DFT results

compound; method; thermal depth of the first trapped electron [eV]; lattice relaxation energy for the first electron [eV]; effective correlation energy U_eff [eV]
4-coordinated vacancy neighboring a pair of dopant atoms in Al-doped HfO2 for Δμ(O) = −2 eV; VASP (PBEsol, Makov-Payne); 0.299; 1.24; 0.0617